Calculated properties

DFT-LDA gives SnAl2Fe3 (space group P-3m1, #164) a density of states within about 0.2 eV of the Fermi level of 0.992 states/eV per atom, a spin polarisation near the Fermi level of -59.09 % and a largest spin moment on one atom of 0.512 μB. r2SCAN+SOC gives Ti2Ge (space group I4/mmm) a volume of 16.2 Å³ per atom.